Calculated properties

Q: What does optB88-vdW//rev-vdW-DF2 give for CH2NH/Mo5Si3(110) (Si-terminated) (remark: the same calculation in rev-vdW-DF2 missed its lab check on binding energies)?
A: The adsorption free energy in the harmonic approximation at 200 °C and 10 Pa is -0.83 eV, the adsorption free energy in the harmonic approximation at 300 °C and 10 Pa is -0.55 eV and the adsorption free energy in the harmonic approximation at 400 °C and 10 Pa is -0.27 eV.

Q: What does RPBE give for C bound to a monovacancy in Ni in No. 225 (ferromagnetic, C next to 6 Ni)?
A: The shortest C-Ni interatomic distance is 1.85 Å, the separation between C and the nearest non-vacant Ni site of the ideal lattice is 1.75 Å and the separation between the carbon atom and the closest vacant nickel lattice site is 3.0 Å.

Task: estimate the r2SCAN meta-GGA result for wz-Al0.83Sc0.17N with a cation-site Ga concentration of 16.7% (stress-free, one quasi-random Al32Sc8Ga8N48 cell) (remark: the same calculation in r2SCAN+rVV10 missed its lab check).
Answer: piezoelectric coupling coefficient k_t^2 9.0 %

Task: estimate the r2SCAN with HSE06 band edges result for a Mg_Nb center in ferroelectric LiNbO3 (remark: the host's gap is unsure; the carriers probably lie mostly on the host's atoms).
Answer: charge-state transition level (2+/1+) referenced to the VBM 1.04 eV, charge-state transition level (2+/1+) under the CBM 3.99 eV, charge-state transition level (1+/3−) referenced to the VBM 1.73 eV and charge-state transition level (1+/3−) under the CBM 3.30 eV

Task: estimate the r2SCAN+rVV10 result for a Zn atom (in C2H5Zn; bonded to C, and to 2 N of the surface) of the adsorbed product of the step N-H* + ZnEt2 → N-ZnEt* + C2H6 on β-Si3N4 (0001) with surface densities of 6.0 nm⁻² for NH2 and 6.0 nm⁻² for NH (coverage 0.67 per nm²) (remark: the product may have lower forms).
Answer: d(Zn–C) 1.96 Å, closest Zn–N contact distance to the surface 1.93 Å, d_max(Zn–N) to the surface 2.20 Å and height relative to the topmost heavy atom of the surface before adsorption 0.1 Å

Task: estimate the ωB97M-V//ωB97X-D3(BJ) result for the loss of O⁻ from the loosely bound FSO3H⁻ complex to give HOSFO in the gas phase (parent molecule: fluorosulfonic acid) (remark: not checked against measurements).
Answer: energy change on dissociation at 0 K 4.88 eV

Task: estimate the HSE06 on r2SCAN geometries result for an O atom (bonded to 2 Ga and 1 Zn; 2.50 Å from the defect) at interstitial H (charge +1; as a hydroxyl; nearest metals In at 2.6 Å, Zn at 2.7 Å, Zn at 2.7 Å, Zn at 2.7 Å and Ga at 3.3 Å) in reduced-density amorphous InGaZnO4 (ρ = 5.24 g cm⁻³) (remark: such values missed their lab check; a learned potential made the glass).
Answer: ¹⁷O quadrupole coupling C_Q (eQV_zz/h) 4.78 MHz

Task: estimate the r2SCAN+rVV10 with spin–orbit coupling result for free-standing 1T-ZrS2 monolayer with Se at the S site (remark: such values missed their lab check).
Answer: charge-state transition level (2+/0) referenced to the VBM -0.34 eV, charge-state transition level (2+/0) under the CBM 1.83 eV and absolute (+2/0) transition level (vacuum level = 0) -7.10 eV

Task: estimate the r2SCAN+rVV10 result for the reaction BuSH → SBu* + H* (by S-H scission; BuSH = butanethiol) on clean Rh(111) (0.99 nm² cell) (remark: r2SCAN+rVV10's magnetism here may be an artefact).
Answer: q_Bader of the reacting Rh atom at the transition state -0.05 e, q_Bader of the reacting S atom at the transition state -0.01 e and q_Bader of the reacting H atom at the transition state 0.02 e

Q: What does rev-vdW-DF2//r2SCAN+rVV10 give for the reaction [C2H3O2]* + MoO2Cl2 → Cl* + [C2H3O2]MoO2Cl* at a full inhibitor layer of acetic acid (bound by AcOH → C2H3O2* + ½ H2; 7.6 per nm²) on clean Ru(0001) (1.57 nm² cell) (remark: not checked against measurements; a lower path may exist; an unconfirmed saddle; the adsorbed precursor is ionized, so this holds only at about one per cell)?
A: The surface reaction barrier starting from the adsorbed state is 1.77 eV.

Task: estimate the RPBE + Boltzmann transport with electron-phonon scattering result for the Pt-Cd-Zn compound Pt2CdZn in No. 123 (remark: the same calculation in r2SCAN missed its lab check).
Answer: ρ_ph along the a axis at 295 K 4.70 micro-ohm cm, phonon-limited electrical resistivity along c at 295 K 3.17 micro-ohm cm, resistivity due to phonon scattering at T = 295 K (1/σ_avg, with σ averaged over directions) 4.05 micro-ohm cm and electron mean free path λ at 295 K, from the ρλ product and the phonon-limited resistivity 29.7 nm

Q: What does harmonic transition-state theory on rev-vdW-DF2 give for CH3N(CH3)CH2CH2NCH3_ads → CH3N(CH3)CH2CHNCH3_ads + H_ads on silicon-terminated CoSi2(111) (remark: this method missed its lab check on barriers)?
A: The log10(k_1/s⁻¹), forward step, T = 200 °C is 4.5, the log10(k_1/s⁻¹), forward step, T = 300 °C is 6.1, the log10(k_1/s⁻¹), forward step, T = 400 °C is 7.2 and the log10 of the reverse rate constant in s⁻¹ at 300 °C, per site at unit coverages is 6.0.